With r²SCAN-L, we obtain for AgRhCuSi (F4̄3m) a density of states N(E) averaged over approximately E_F ± 0.2 eV of 0.475 states/eV per atom and an average Fermi velocity of 7.018 10⁵ m/s.
Calculations on Zr₂NbAg (P4/mmm) with DFT (r2SCAN) yield a ρλ perpendicular to the c-axis of 8.774 10⁻¹⁶ Ω m² and a c-axis resistivity–mean free path product of 11.93 10⁻¹⁶ Ω m².